Computed values

| compound | system | functional | remark | result |
|---|---|---|---|---|
| amorphous Ga-Zn oxide (Ga:Zn = 1:5) | O atom (bonded to 3 Zn; 2.81 Å from the defect) at an O vacancy holding two H (charge +2; as one H on metal and a hydroxyl; the missing O was bonded to 1 Ga and 3 Zn; nearest metals Ga at 1.8 Å, Zn at 1.9 Å, Zn at 2.5 Å, Ga at 3.2 Å and Zn at 3.2 Å) | r2SCAN meta-GGA | such values missed their lab check; a learned potential made the glass | ¹⁷O QCC (C_Q) 3.31 MHz; electric field gradient asymmetry parameter 0.32 |
| amorphous In-Ga oxide (In:Ga = 3:1) | O atom (bonded to 4 In; to 3 In and 1 Ga without the defect; 3.54 Å from the defect) at interstitial H (charge -1; as a hydroxyl; nearest metals Ga at 2.3 Å, In at 2.4 Å, Ga at 2.6 Å, In at 2.6 Å and In at 3.4 Å) | HSE06 on r²SCAN geometries | such values missed their lab check; a learned potential made the glass; it may ionize in a larger cell; metals trap two of the electrons, and in HSE06 such forms are almost never as stable as charge +1 | ¹⁷O QCC (C_Q) -2.93 MHz |